Computed values

1. TaNbAsP (Pmm2), +0.75% biaxial strain in the (001) plane: revTPSS (remark: doubtful) N(E) within ~0.2 eV of E_F 0.098 states/eV per atom